Crystal, Symmetry, Method, Theoretical onset–gap separation (E_onset − E_gap) [eV], Optical absorption edge at 10 μm⁻¹ (direct transitions only) [eV], Absorption coefficient at 589 nm from direct transitions [per μm], Photovoltaic efficiency limit of a 0.5 μm film from direct optical transitions [%]
Ag2 O1, Cmcm, r2SCAN shifted to the HSE06 gap, 1.15, 2.37, 2.9, 7.1
Ag1 S5 Sb3, C2/m, r2SCAN shifted to the HSE06 gap, 0.33, 1.58, 35, 18.2